First-principles data

According to r²SCAN+rVV10 and r²SCAN, orthorhombic ordered Hg0.25Cd0.75S in Pmn2_1, #31 has an electron Frohlich coupling of 0.547, an electron polaron binding of 17 meV, an electron polaron mass of 0.14 m_e, a hole Frohlich coupling of 1.37, a hole polaron binding of 43 meV and a hole polaron mass of 1.2 m_e.
At the r²SCAN+rVV10 and r²SCAN level, Zr(H2PO4)(PO4)·2H2O in P21 shows an electron Frohlich coupling of 11.3 and a mean longitudinal polar phonon of 72 meV.
At the r2SCAN level, tetragonal ordered BeSn0.5Si0.5As2 in I-4, #82 shows an electron Frohlich coupling of 0.130, an electron polaron binding of 4.9 meV, an electron polaron mass of 0.31 m_e, a hole Frohlich coupling of 0.127, a hole polaron binding of 4.8 meV and a hole polaron mass of 0.28 m_e.
According to r²SCAN+rVV10 and r²SCAN, tetragonal anhydrous lithium hydroxide in P4/nmm, #129 has an electron Frohlich coupling of 2.94, an electron polaron binding of 253 meV, an electron polaron mass of 1.3 m_e, a hole Frohlich coupling of 5.89 and a mean longitudinal polar phonon of 83 meV.
At the r2SCAN level, orthorhombic BeO4Y2 in Pnma, #62 shows an electron Frohlich coupling of 2.23, an electron polaron binding of 155 meV, an electron polaron mass of 0.84 m_e, a hole Frohlich coupling of 4.93, a hole polaron binding of 362 meV and a mean longitudinal polar phonon of 67 meV.
At the r2SCAN level, half-Heusler HfPtSn shows an electron Frohlich coupling of 0.317, an electron polaron binding of 7.2 meV, an electron polaron mass of 0.80 m_e, a hole Frohlich coupling of 0.314, a hole polaron binding of 7.2 meV and a hole polaron mass of 0.75 m_e.
According to r2SCAN, tetragonal ordered CuIn0.5Ga0.5S2 in I-4, #82 has an electron Frohlich coupling of 0.229, an electron polaron binding of 8.5 meV, an electron polaron mass of 0.14 m_e, a hole Frohlich coupling of 0.594, a hole polaron binding of 22 meV and a mean longitudinal polar phonon of 37 meV.
At the r2SCAN level, johachidolite AlB3CaO7 shows an electron Frohlich coupling of 3.32, an electron polaron binding of 275 meV, an electron polaron mass of 2.0 m_e and a mean longitudinal polar phonon of 79 meV.